## arsenopyrite (FeAsS), (001) surface, 5.3 Å film
DFT-PBE results
remark: doubtful
mean nearest-neighbour distance: 2.212 Å
extent of the slab's atomic coordinates along the surface normal: 3.448 Å
shortest interatomic distance: 2.166 Å

## SbBiSeTe2 (space group R3m), sheet, 3 layers
HSE06@PBE results
remark: doubtful
electron affinity χ: 4.3 eV